Calculated properties

crystal; symmetry; system; theory; remark; result
ordered Mg0.5Cd0.5Te; #26; free holes; r2SCAN + SOC; -; "thermoelectric power at 900 K and a carrier density of 1e+18 cm⁻³ 665 uV/K; thermoelectric power at 900 K and a carrier density of 1e+19 cm⁻³ 467 uV/K; thermoelectric power at 900 K and a carrier density of 1e+20 cm⁻³ 273 uV/K; thermoelectric power at 900 K and a carrier density of 1e+21 cm⁻³ 104 uV/K"
stannite-type Cu2ZnGeTe4; -; free holes; r2SCAN + SOC; The undoped crystal's own electrons and holes change the coefficient by 10 μV/K or more up to 10²⁰ per cm³ at 300 K, up to 10²⁰ at 600 K and up to 10²⁰ at 900 K, and the second set's often at heavier doping and lower temperature too. Those values, of which some even have their sign reversed, hang on the overlap, and on giving electrons and holes the same relaxation time. r2SCAN can close a real gap. HSE06 gives these bands a gap of 0.22 eV; "thermoelectric power at 900 K and a carrier density of 1e+18 cm⁻³ -3 uV/K; thermoelectric power at 900 K and a carrier density of 1e+19 cm⁻³ 1 uV/K; thermoelectric power at 900 K and a carrier density of 1e+20 cm⁻³ 36 uV/K; thermoelectric power at 900 K and a carrier density of 1e+21 cm⁻³ 93 uV/K"
AgTaS3 (silver tantalum sulfide); #63; free holes; r2SCAN + SOC; The undoped crystal's own electrons and holes change the coefficient by 10 μV/K or more up to 10¹⁹ per cm³ at 300 K, up to 10²⁰ at 600 K and up to 10²⁰ at 900 K, and the second set's often at heavier doping and lower temperature too. Those values hang on the gap, and on giving electrons and holes the same relaxation time. r2SCAN usually makes a gap too narrow. HSE06 gives these bands a gap of 0.41 eV; "thermoelectric power at 900 K and a carrier density of 1e+18 cm⁻³ 29 uV/K; thermoelectric power at 900 K and a carrier density of 1e+19 cm⁻³ 44 uV/K; thermoelectric power at 900 K and a carrier density of 1e+20 cm⁻³ 127 uV/K; thermoelectric power at 900 K and a carrier density of 1e+21 cm⁻³ 74 uV/K"
LiSr2SiO4F; #11; free holes; r2SCAN + SOC; -; "thermoelectric power at 900 K and a carrier density of 1e+18 cm⁻³ 813 uV/K; thermoelectric power at 900 K and a carrier density of 1e+19 cm⁻³ 614 uV/K; thermoelectric power at 900 K and a carrier density of 1e+20 cm⁻³ 416 uV/K; thermoelectric power at 900 K and a carrier density of 1e+21 cm⁻³ 224 uV/K"
ZnC2O4N4H6; #7; free holes; HSE06 + SOC; -; "thermoelectric power at 900 K and a carrier density of 1e+18 cm⁻³ 800 uV/K; thermoelectric power at 900 K and a carrier density of 1e+19 cm⁻³ 602 uV/K; thermoelectric power at 900 K and a carrier density of 1e+20 cm⁻³ 404 uV/K; thermoelectric power at 900 K and a carrier density of 1e+21 cm⁻³ 207 uV/K"
InAs3O9; Cc; holes; r2SCAN + SOC; -; "thermoelectric power at 900 K and a carrier density of 1e+18 cm⁻³ 787 uV/K; thermoelectric power at 900 K and a carrier density of 1e+19 cm⁻³ 588 uV/K; thermoelectric power at 900 K and a carrier density of 1e+20 cm⁻³ 390 uV/K; thermoelectric power at 900 K and a carrier density of 1e+21 cm⁻³ 194 uV/K"
RbLi2(BH4)3; #180; free holes; HSE06 + SOC; -; "thermoelectric power at 900 K and a carrier density of 1e+18 cm⁻³ 782 uV/K; thermoelectric power at 900 K and a carrier density of 1e+19 cm⁻³ 584 uV/K; thermoelectric power at 900 K and a carrier density of 1e+20 cm⁻³ 388 uV/K; thermoelectric power at 900 K and a carrier density of 1e+21 cm⁻³ 207 uV/K"
Al3O3(PO4); #160; n-type conduction; r2SCAN + SOC; -; "thermoelectric power at 900 K and a carrier density of 1e+18 cm⁻³ -530 uV/K; thermoelectric power at 900 K and a carrier density of 1e+19 cm⁻³ -334 uV/K; thermoelectric power at 900 K and a carrier density of 1e+20 cm⁻³ -152 uV/K"
ordered In0.5Ga0.5S; #140; free holes; r2SCAN + SOC; The undoped crystal's own electrons and holes change the coefficient by 10 μV/K or more up to 10²⁰ per cm³ at 300 K, up to 10²⁰ at 600 K and up to 10²⁰ at 900 K, and the second set's often at heavier doping and lower temperature too. Those values, of which some even have their sign reversed, hang on the overlap, and on giving electrons and holes the same relaxation time. r2SCAN can close a real gap. HSE06 gives these bands no gap; "thermoelectric power at 900 K and a carrier density of 1e+18 cm⁻³ -1 uV/K; thermoelectric power at 900 K and a carrier density of 1e+19 cm⁻³ 5 uV/K; thermoelectric power at 900 K and a carrier density of 1e+20 cm⁻³ 61 uV/K; thermoelectric power at 900 K and a carrier density of 1e+21 cm⁻³ 108 uV/K"
Sr-Cu-Bi compound SrCuBi; #194; n-type conduction; r2SCAN + SOC; The undoped crystal's own electrons and holes change the coefficient by 10 μV/K or more up to 10²⁰ per cm³ at 300 K, up to 10²¹ at 600 K and up to 10²¹ at 900 K, and the second set's often at heavier doping and lower temperature too. Those values hang on the overlap, and on giving electrons and holes the same relaxation time. r2SCAN can close a real gap; "thermoelectric power at 900 K and a carrier density of 1e+18 cm⁻³ -21 uV/K; thermoelectric power at 900 K and a carrier density of 1e+19 cm⁻³ -26 uV/K; thermoelectric power at 900 K and a carrier density of 1e+20 cm⁻³ -75 uV/K; thermoelectric power at 900 K and a carrier density of 1e+21 cm⁻³ -161 uV/K"
SrNbO2N; #46; n-type conduction; HSE06 + SOC; -; "thermoelectric power at 900 K and a carrier density of 1e+18 cm⁻³ -611 uV/K; thermoelectric power at 900 K and a carrier density of 1e+19 cm⁻³ -415 uV/K; thermoelectric power at 900 K and a carrier density of 1e+20 cm⁻³ -236 uV/K; thermoelectric power at 900 K and a carrier density of 1e+21 cm⁻³ -132 uV/K"
orthorhombic Ta2NiSe5; -; n-type conduction; r2SCAN + SOC; The undoped crystal's own electrons and holes change the coefficient by 10 μV/K or more up to 10²⁰ per cm³ at 300 K, up to 10²¹ at 600 K and up to 10²¹ at 900 K, and the second set's often at heavier doping and lower temperature too. Those values hang on the overlap, and on giving electrons and holes the same relaxation time. r2SCAN can close a real gap. HSE06 gives these bands no gap; "thermoelectric power at 900 K and a carrier density of 1e+18 cm⁻³ -27 uV/K; thermoelectric power at 900 K and a carrier density of 1e+19 cm⁻³ -28 uV/K; thermoelectric power at 900 K and a carrier density of 1e+20 cm⁻³ -34 uV/K; thermoelectric power at 900 K and a carrier density of 1e+21 cm⁻³ -68 uV/K"